Calculations on orthorhombic bismuth orthoarsenate (space group Pbcn, no. 60) with DFT-PBEsol yield a static dielectric constant of 38.4.
Calculations on monoclinic ZnLi₂SiSe₂S₂ (space group C2, no. 5) with DFT-PBEsol yield a static dielectric constant of 8.0.
With DFT-PBEsol, we obtain for tetragonal Li₂KSeCl (space group I4mm, no. 107) a static dielectric constant of 8.8.
With DFT-PBEsol, we obtain for orthorhombic In₄S₄TeSe (space group Imm2, no. 44) a static dielectric constant of 8.6.
Calculations on double perovskite TaLa₂NaO₆ with DFT-PBEsol yield a static dielectric constant of 28.0.
Calculations on trigonal CuLaMgP₂ (space group P3m1, no. 156) (-0.8% biaxial strain parallel to (112̄0)) with DFT-r2SCAN yield a static dielectric constant of 19.6.
Calculations on rhombohedral Pb₂TlKBr₆ (space group R3, no. 146) with SOGGA (remark: doubtful) yield a static dielectric constant of 17.0.
Calculations on rhombohedral Al₄InPAs₄ (space group R3m, no. 160) with DFT-r2SCAN yield a static dielectric constant of 10.8.
Calculations on rhombohedral strontium titanium oxide (space group R3̄, no. 148) (+1.5% biaxial strain parallel to (101̄0)) with DFT-r2SCAN yield a static dielectric constant of 17.5. When unstrained SrTiO3 (Pm-3m) is measured, the static permittivity is 300 (microwave).
With DFT-PBEsol, we obtain for tetragonal scandium orthotantalate (space group I4₁md, no. 109) a static dielectric constant of 40.7.
With DFT-PBEsol, we obtain for rhombohedral Y₃LaSr₃O₉ (space group R3, no. 146) (constrained to the Ba₃LaY₃O₉ lattice) a static dielectric constant of 27.8.
Calculations on triclinic PbIn₂CaI₅Br (space group P1, no. 1) with DFT-r2SCAN yield a static dielectric constant of 16.2.
Calculations on monoclinic SiGeN₂O (space group P2₁, no. 4) with DFT-PBEsol yield a static dielectric constant of 6.9.
Calculations on trigonal Zn₅BeS₆ (space group P3m1, no. 156) with DFT-PBEsol yield a static dielectric constant of 8.6.
Calculations on rhombohedral SnLu₂MgO₆ (space group R3̄, no. 148) (constrained to the MgLa₂SnO₆ lattice) with DFT (LDA) yield a static dielectric constant of 15.5.
With DFT-PBEsol, we obtain for AgAuAl2O4 (space group P-6m2) a static dielectric constant of 11.8.
With DFT-PBEsol, we obtain for titanium(IV) oxide-II (space group Pbcn, no. 60) a static dielectric constant of 67.6. As measured, TiO2 (rutile, P42/mnm) has a static permittivity of 85 (ceramic).
With r2SCAN+D3(BJ)-ATM, we obtain for orthorhombic Al₂GaYN₄ (space group Pmm2, no. 25) (under uniaxial strain of +3.6% in the [010] direction) a static dielectric constant of 10.9.
With r2SCAN+D4, we obtain for tetragonal K₃H₂F (space group I4/mmm, no. 139) a static dielectric constant of 6.5.
With DFT-PBEsol, we obtain for monoclinic aluminium oxide (space group C2/m, no. 12) a static dielectric constant of 25.7. Experiment gives Al2O3 (α (corundum), R-3c) a static permittivity of 9.6 (298 K, 99% Al2O3 ceramic).
With DFT-PBEsol, we obtain for KBr2Cl (space group R-3m) a static dielectric constant of 8.0.
With DFT-PBEsol, we obtain for rhombohedral RhAuO₂ (space group R3̄m, no. 166) (remark: doubtful) a static dielectric constant of 17.1.
Calculations on Ba3SrAu2O4Br2 (space group Cm) with DFT-r2SCAN yield a static dielectric constant of 8.3.
With DFT-PBEsol, we obtain for hexagonal ZnCdMgTe₃ (space group P6₃mc, no. 186) (remark: doubtful) a static dielectric constant of 10.3.
With DFT-r2SCAN, we obtain for PbLaO2F (space group P21/m) a static dielectric constant of 13.0.
With r2SCAN+D3(BJ), we obtain for monoclinic Be₄Si₃CN₈ (space group C2, no. 5) (under uniaxial strain of -3.6% in the [001] direction) a static dielectric constant of 8.3.
With DFT-PBEsol, we obtain for hexagonal NaRb₅H₆ (space group P6̄2m, no. 189) a static dielectric constant of 15.2.
With DFT-PBEsol, we obtain for tetragonal HgAg₂SiS₄ (space group I4̄2m, no. 121) (remark: doubtful) a static dielectric constant of 13.9.
Calculations on orthorhombic MgCa₂PAs (space group Cmc2₁, no. 36) (+2.4% biaxial strain parallel to (010)) with DFT-PBEsol yield a static dielectric constant of 16.8.
With DFT-PBEsol, we obtain for trigonal PbCdTeO₆ (space group P312, no. 149) (remark: doubtful) a static dielectric constant of 14.1.
With DFT-r2SCAN, we obtain for tetragonal CdSiN₂ (space group I4̄2d, no. 122) (at a pressure of 10 GPa) a static dielectric constant of 10.2.
With DFT-r2SCAN, we obtain for orthorhombic ordered Cs₀.₅Rb₀.₅S (space group Pmc2₁, no. 26) a static dielectric constant of 7.5.